r2SCAN+SOC predicts that electrons in cubic Ga4As3N (P-43m, cubic) (remark: The undoped crystal's own electrons and holes change the coefficient by 10 μV/K or more up to 10²⁰ per cm³ at 300 K, up to 10²⁰ at 600 K and up to 10²⁰ at 900 K, and the second set's often at heavier doping and lower temperature too. Those values, of which some even have their sign reversed, hang on the overlap, and on giving electrons and holes the same relaxation time. r2SCAN can close a real gap. HSE06 gives these bands no gap) has a thermoelectric power (TEP) at 900 K with doping of 1e+18 per cubic centimetre of 30 μV K⁻¹, a thermoelectric power (TEP) at 900 K with doping of 1e+19 per cubic centimetre of 27 μV K⁻¹ and a thermoelectric power (TEP) at 900 K with doping of 1e+20 per cubic centimetre of -2 μV K⁻¹.